With hybrid DFT (HSE06), we obtain for a complex of a Ba dopant on a Hf site and a N dopant on an O site in monoclinic HfO2 in P21/c, No. 14 (energetically preferred configuration in each charge state) (remark: not checked against measurements) a lowest principal value of the force dipole tensor at defect charge q = -1, Fermi level at the top of the valence band (positive when it dilates the crystal) of 21.7 eV, a second-largest principal value of the elastic dipole tensor Pij at q = -1 with the Fermi level at the valence band edge (positive sign for expansion) of 23.7 eV and a largest eigenvalue of the defect force-dipole tensor at charge -1, with the Fermi level at the valence band edge (positive when the defect expands the lattice) of 35.5 eV.